When Au2AlSn (space group P-6m2, no. 187) (-2.25% uniaxial strain along [0001], other dimensions held) is calculated with revPBE, the lowest optical phonon at the zone centre (negative if imaginary) is 47.09 cm⁻¹.